First-principles data

At the r2SCAN on HSE06 geometries level, Be incorporated on the Si sublattice in α-quartz SiO2 (charge -1, spin 1/2, about C1 symmetry, nucleus: O with 2 Si at 1.62 Å, 2.66 Å from the atom with the most spin) shows a ¹⁷O quadrupole coupling constant of -5.30 MHz and a local spin population from Voronoi analysis of 0.013 electrons.
According to r2SCAN on HSE06 geometries, Sb incorporated on the Al sublattice in alpha-Al2O3 (charge -3, spin 1/2, about C1 symmetry, nucleus: O with 4 Al at 1.82 to 2.00 Å, 3.0 Å from the atom with the most spin) (remark: this charge is never the stable one) has a ¹⁷O quadrupole coupling constant of 2.15 MHz and a local spin population from Voronoi analysis of 0.085 electrons.
According to r2SCAN on HSE06 geometries, Ni incorporated on the Hf sublattice in baddeleyite-type HfO2 (charge +2, spin 1, about C1 symmetry, nucleus: O with 3 Hf at 2.14 to 2.20 Å, 2.58 Å from the atom with the most spin) (remark: a lower, rearranged state exists) has a ¹⁷O quadrupole coupling constant of -10.7 MHz and a local spin population from Voronoi analysis of 0.679 electrons.